DFT results

When a short-circuited TiB₂(0001)/Ga₀.₆₇Sc₀.₃₃N(0001)/TiB₂(0001) capacitor with a wurtzite film and B-terminated electrodes (8 cation planes thick, ordered alloy with zigzag chains of the rarer cation, AlB2-type TiB2 strained to fit the film, single domain) is calculated with PBEsol with a finer k-mesh on r²SCAN+rVV10 geometries (remark: the same calculation in HSE06 missed its lab check; the electrode is strained by up to 5.3%; an electrode reconstructed; an interface reacted), the n-type SBH (polarization away from the interface) is 1.47 eV, the electron injection barrier at the electrode to which the polarization points is 2.27 eV, the hole barrier height for polarization directed away from the interface is 1.55 eV and the hole barrier Φh at the interface with positive bound polarization charge is 0.75 eV.
We ran ωB97M-V//r²SCAN+rVV10 on the reaction Ga(C2H5)* + F* + C2H6(g) → Ga(C2H5)2* + HF(g) at the added Ga atom (originally bonded to 6 F) on (01-12) GaF₃ with one additional GaF₃ unit (2.01 nm² cell) (remark: not checked against measurements) and found that its reaction energy ΔE for taking up the ligand is 1.21 eV.
We ran rev-vdW-DF2//r²SCAN+rVV10 on the reaction Hf(acac)2* + F* + Sn(acac)2(g) → Hf(acac)3* + SnF(acac)(g) at a top Hf atom (originally bonded to 6 F) on HfF4(-111) (1.78 nm² cell) (remark: not checked against measurements; a state may be metastable) and found that its reaction energy ΔE for taking up the ligand is 0.43 eV.
We ran DD-PBE0 + transition-state theory with r²SCAN prefactors on a-In-Ga-Zn-O (In:Ga:Zn = 10:1:1) containing an H_i defect (177-atom sample no. 2) (remark: a learned potential made the glass; the activation energy is too high, to judge by measurements) and found that its lg(D / cm² s⁻¹) at 100 °C for q = +1 is -19.7, its lg(D / cm² s⁻¹) at 200 °C for q = +1 is -15.8, its lg(D / cm² s⁻¹) at 300 °C for q = +1 is -13.2 and its lg(D / cm² s⁻¹) at 400 °C for q = +1 is -11.4.
When tetragonal (P42/nmc) ZrO₂:Tm with Tm at a cation-site fraction of 6.25% and compensating V_O at an O-site fraction of 1.56% (stress-free, one quasi-random Zr30Tm2O63 cell) is calculated with r²SCAN+rVV10 (remark: not checked against measurements), the tr(ε∞)/3 is 5.04.
When a Ga atom (bonded to 4 O; 3.92 Å from the defect) at an O vacancy holding two H (charge +2; as one H on metal and a hydroxyl; the missing O was bonded to 2 In and 2 Zn; nearest metals In at 2.1 Å, In at 2.1 Å, Zn at 2.2 Å, Zn at 2.5 Å and Ga at 3.4 Å) in a-InGaZnO₄ (cooling rate 3 K/ps) is calculated with HSE06 on r²SCAN geometries (remark: such values missed their lab check; a learned potential made the glass), the C_Q(⁷¹Ga) is -15.1 MHz.
When an ordered monolayer of the thiol C2H6S (R-SH → RS* + ½ H2, R = ethyl) on bare Al(111) surface is calculated with BEEF-vdW on rev-vdW-DF2 geometries (remark: this kind of calculation missed its lab check), the optimal packing density among 3.63, 4.15 and 4.84 (lowest energy per molecule) is 3.63 molecules/nm².
We ran r²SCAN+rVV10 on pyridine adsorbed on α-cristobalite SiO2(101) with 4.9 Si-H per nm² (coverage 0.61 per nm², intact) and found that its d_min(H_ads···O_surf), nonbonded is 2.60 angstrom.